Computed values

Compound, Space group, Method, Remark, E_f [eV/atom], experiment
orthorhombic Hg2K, "Imma, #74", r2SCAN+D3(BJ), doubtful: it includes the strain energy of another functional's geometry, -0.30, "formation enthalpy -18.5 kcal/mol (orthorhombic, 298 K)"
orthorhombic nickel monosilicide, "Pmmn, #59", SevenNet-0 (machine-learned potential), doubtful: it relaxed to a cell whose proportions differ from the given one's by over 8%, -0.47, NiSi (Pnma): formation enthalpy -20.6 kcal/mol (298 K)